Simulation summary

HSE06 on r2SCAN geometries run on amorphous 4:2:3 indium-gallium-zinc oxide, O atom (bonded to 1 In and 2 Ga at 1.85 to 2.14 Å), pristine structure from quench run 6 (remark: such values missed their lab check; a learned potential made the glass) finished: C_Q (e²qQ/h) of ¹⁷O = 5.09 MHz
HSE06 on r2SCAN geometries run on amorphous InGaZnO4, O atom (bonded to 1 In and 3 Zn; 2.74 Å from the defect) at interstitial H (charge -1; as a hydroxyl; nearest metals Zn at 2.4 Å, Zn at 2.4 Å, Zn at 2.5 Å, In at 2.7 Å and Ga at 2.8 Å) (remark: such values missed their lab check; a learned potential made the glass; metals trap two of the electrons, and in HSE06 such forms are almost never as stable as charge +1; includes a lasting rearrangement of the glass) finished: C_Q (e²qQ/h) of ¹⁷O = 2.47 MHz
r2SCAN run on amorphous 2:1:1 indium-gallium-zinc oxide, O atom (bonded to 2 In and 2 Zn; 3.76 Å from the defect) at interstitial H (charge -1; as a hydroxyl; nearest metals Ga at 2.4 Å, In at 2.7 Å, In at 2.9 Å, Zn at 2.9 Å and In at 3.1 Å) (remark: such values missed their lab check; a learned potential made the glass; the structure isn't a minimum in HSE06; it may ionize in a larger cell; metals trap two of the electrons, and in HSE06 such forms are almost never as stable as charge +1; includes a lasting rearrangement of the glass) finished: C_Q (e²qQ/h) of ¹⁷O = 1.87 MHz, electric-field-gradient (EFG) asymmetry η = 0.80
LAK on r2SCAN geometries run on In-Zn-O in the amorphous phase (In:Zn at. ratio 5:1), O atom (bonded to 4 In at 2.17 to 2.31 Å) (the lower in coupling of 2 such), pristine structure from quench run 2 (remark: such values missed their lab check; a learned potential made the glass) finished: C_Q (e²qQ/h) of ¹⁷O = -2.39 MHz
HSE06 on r2SCAN geometries run on amorphous In-Ga-Zn oxide (In:Ga:Zn = 1:1:4), O atom (bonded to 1 In, 1 Ga and 1 Zn; 2.80 Å from the defect) at interstitial H (charge -1; as H on metal; nearest metals Zn at 1.6 Å, Zn at 1.7 Å, Zn at 2.9 Å, Ga at 3.2 Å and In at 3.5 Å) (remark: such values missed their lab check; a learned potential made the glass; usually not the lowest form at this charge; includes a lasting rearrangement of the glass) finished: C_Q (e²qQ/h) of ¹⁷O = 3.84 MHz
HSE06 on r2SCAN geometries run on amorphous 1:2:1 indium-gallium-zinc oxide, O atom (bonded to 2 In and 2 Zn; 3.83 Å from the defect) at an O vacancy (charge +2; the missing O was bonded to 1 In and 2 Ga; nearest metals Ga at 2.1 Å, In at 2.4 Å, Ga at 2.5 Å, Ga at 3.2 Å and Ga at 3.4 Å) (remark: such values missed their lab check; a learned potential made the glass) finished: C_Q (e²qQ/h) of ¹⁷O = -2.30 MHz
LAK on r2SCAN geometries run on amorphous 1:1:2 indium-gallium-zinc oxide, O atom (bonded to 1 In, 1 Ga and 1 Zn; to 1 In, 1 Ga and 2 Zn without the defect; 2.39 Å from the defect) at an O vacancy (charge 0; the missing O was bonded to 1 In, 1 Ga and 2 Zn; nearest metals Zn at 1.6 Å, In at 1.9 Å, Zn at 2.3 Å, Ga at 2.5 Å and Zn at 3.2 Å) (remark: such values missed their lab check; a learned potential made the glass; it may ionize in a larger cell; includes a lasting rearrangement of the glass) finished: C_Q (e²qQ/h) of ¹⁷O = 3.24 MHz
LAK on r2SCAN geometries run on amorphous 3:1:1 indium-gallium-zinc oxide, O atom (bonded to 1 In, 2 Ga and 1 Zn at 1.87 to 2.32 Å), pristine structure from quench run 4 (remark: such values missed their lab check; a learned potential made the glass) finished: C_Q (e²qQ/h) of ¹⁷O = -1.96 MHz
LAK on r2SCAN geometries run on amorphous 5:1:3 indium-gallium-zinc oxide, O atom (bonded to 3 In; to 3 In and 1 Zn without the defect; 1.67 Å from the defect) at interstitial H (charge +1; as a hydroxyl; nearest metals Zn at 2.2 Å, Ga at 2.4 Å, In at 2.5 Å, In at 2.8 Å and In at 2.9 Å) (remark: such values missed their lab check; a learned potential made the glass) finished: C_Q (e²qQ/h) of ¹⁷O = 3.59 MHz
r2SCAN run on amorphous 1:3:2 indium-gallium-zinc oxide, O atom (bonded to 2 Ga and 1 Zn at 1.82 to 2.13 Å), pristine structure from quench run 1 (remark: such values missed their lab check; a learned potential made the glass) finished: C_Q (e²qQ/h) of ¹⁷O = 4.83 MHz, electric-field-gradient (EFG) asymmetry η = 0.70
r2SCAN run on amorphous In-Ga-Zn oxide (In:Ga:Zn = 4:1:1), O atom (bonded to 3 In; 2.96 Å from the defect) at interstitial H (charge +1; as a hydroxyl; nearest metals In at 2.4 Å, In at 2.6 Å, In at 2.7 Å, Zn at 2.7 Å and In at 3.1 Å) (remark: such values missed their lab check; a learned potential made the glass) finished: C_Q (e²qQ/h) of ¹⁷O = 4.87 MHz, electric-field-gradient (EFG) asymmetry η = 0.33
LAK on r2SCAN geometries run on amorphous 5:1:6 indium-gallium-zinc oxide, O atom (bonded to 2 In and 1 Ga at 1.87 to 2.21 Å), pristine structure from quench run 1 (remark: such values missed their lab check; a learned potential made the glass; the sign means little, as η is near 1) finished: C_Q (e²qQ/h) of ¹⁷O = -2.08 MHz
HSE06 on r2SCAN geometries run on amorphous In-Zn oxide (In:Zn = 1:1), O atom (bonded to 4 In; 2.88 Å from the defect) at an O vacancy holding one H (charge +1; as H on metal; the missing O was bonded to 4 In; nearest metals In at 2.1 Å, In at 2.1 Å, In at 2.4 Å, In at 2.5 Å and In at 3.6 Å) (remark: such values missed their lab check; a learned potential made the glass) finished: C_Q (e²qQ/h) of ¹⁷O = 1.58 MHz
r2SCAN with semicore states run on amorphous In-Zn oxide (In:Zn = 1:3), O atom (bonded to 4 Zn at 1.95 to 2.10 Å), defect-free, quenched sample 4 (remark: such values missed their lab check; a learned potential made the glass) finished: C_Q (e²qQ/h) of ¹⁷O = 1.48 MHz
r2SCAN run on amorphous In-Ga-Zn oxide (In:Ga:Zn = 3:1:2), O atom (bonded to 1 In, 1 Ga and 1 Zn at 1.85 to 2.19 Å), defect-free, quenched sample 7 (remark: such values missed their lab check; a learned potential made the glass) finished: C_Q (e²qQ/h) of ¹⁷O = 4.44 MHz, electric-field-gradient (EFG) asymmetry η = 0.33
LAK on r2SCAN geometries run on amorphous 2:2:1 indium-gallium-zinc oxide, O atom (bonded to 1 In, 2 Ga and 1 Zn; to 1 In and 2 Ga without the defect; 2.98 Å from the defect) at interstitial H (charge -1; as H on metal; nearest metals Zn at 1.8 Å, In at 1.8 Å, Ga at 2.5 Å, Ga at 3.1 Å and In at 3.2 Å) (remark: such values missed their lab check; a learned potential made the glass; usually not the lowest form at this charge; the sign means little, as η is near 1) finished: C_Q (e²qQ/h) of ¹⁷O = -2.72 MHz